Simulation summary

Within r2SCAN+rVV10 on r2SCAN geometries, cleavage along a (100) plane doped with Pd at Mo sites in cubic Mo (Im-3m) (palladium sheet concentration 2.52/nm², equivalent to 1 in every 4 primitive planar cells, neutral supercell, split at an interlayer distance of 1.58 Å) (remark: the same calculation in r2SCAN missed its lab check; r2SCAN probably overstates the clean faces' magnetism) is found to have a change in relaxed ideal work of fracture per Pd atom (energy at the new surface minus that in the bulk, negative if embrittling) of -2.38 eV and a change in relaxed work of separation ΔW_sep/W_sep,0 relative to the pure crystal of -12.8 %.